First-principles data

According to ωB97M-V//ωB97X-D3(BJ), gaseous MoOCl(NEt2) (name: chloro(diethylamido)oxomolybdenum) (remark: a ground state's spin is unsure; spin-contaminated) has a Mo 4d share of the orbital emptied by vertical ionization of 42 %, a N 2p share of the orbital emptied by vertical ionization of 30 %, a O 2p share of the orbital emptied by vertical ionization of 8 %, a H 1s share of the orbital emptied by vertical ionization of 7 %, a Cl 3p share of the orbital emptied by vertical ionization of 5 % and a root-mean-square radius of the orbital emptied by vertical ionization of 1.9 Å.
At the scalar-relativistic MP2 level, an isolated neutral Ne–Rb atom pair (lowest state found, impact parameter b = 0, vs. E$_{cm}$) (remark: not checked against measurements) shows a distance of closest approach (at 1000 eV) of 0.4569 Å and a distance of closest approach (at 3000 eV) of 0.2985 Å.
According to rev-vdW-DF2//r2SCAN+rVV10, the reaction Ru(tmm)(CO)3 → Ru(tmm)(CO)2* + CO* (Ru(tmm)(CO)3 = tricarbonyl(trimethylenemethane)ruthenium) at a full inhibitor layer of acetylacetone (enol) (bound by Hacac → C5H7O2* + ½ H2; 3.3 per nm²) on Mo(110) (clean surface) (in-plane cell area 1.54 nm²) (remark: not checked against measurements) has a reaction energy (from the separated reactants to the adsorbed products) of 0.55 eV.
According to ωB97X-D3(BJ), the gas-phase silylation SiH3N(CH3)2 + SiH4 → Si2H6 + HN(CH3)2 has a Si-N distance (reacting bond in the first reactant) of 1.72 Å, a Si-N Mayer bond order (reacting bond in the first reactant) of 1.11, a Hirshfeld charge on the Si in the first reactant of 0.34 e, a H-Si distance (reacting bond in the second reactant) of 1.48 Å and a H-Si Mayer bond order (reacting bond in the second reactant) of 0.96.
According to rev-vdW-DF2, the dissociation of adsorbed CH$_{2}$CHCCH$_{2}$ into adsorbed CH$_{2}$CCHCH and H on Ru(10$\bar{1}$5) (remark: not checked against measurements) has a reaction energy (each species adsorbed separately) of -0.35 eV.
At the scalar-relativistic LDA level, an isolated neutral Te–Hg atom pair (lowest state identified, spin-unrestricted SCF) (remark: unlike r2SCAN's) shows a net number of unpaired spins (0.6 Å apart) of 2, a net number of unpaired spins (0.7 Å apart) of 2 and a net number of unpaired spins (2.6 Å apart) of 0.00.
At the ωB97X-D3(BJ) level, gaseous WH2F⁺ (triplet, cation of: fluorodihydridotungsten) shows a W-H distance (center to ligand) of 1.689 Å, a W-F distance of 1.772 Å, a F-W-H angle of 120 degrees and a H-W-H angle of 119 degrees.
According to PBEsol + Boltzmann transport with a constant mean free path, Zr$_{6}$PtSb$_{2}$ in No. 189 (r²SCAN geometry) (remark: not checked against measurements) has a transverse orbital magnetoresistance Δρ/ρ (averaged over three axes, with field times mean free path at 100 T nm) of 0.99 %, a transverse orbital magnetoresistance Δρ/ρ (averaged over three axes, with field times mean free path at 1000 T nm) of 39 %, a longitudinal orbital magnetoresistance Δρ/ρ (averaged over three axes, with field times mean free path at 100 T nm) of 0.58 % and a longitudinal orbital magnetoresistance Δρ/ρ (averaged over three axes, with field times mean free path at 1000 T nm) of 21 %.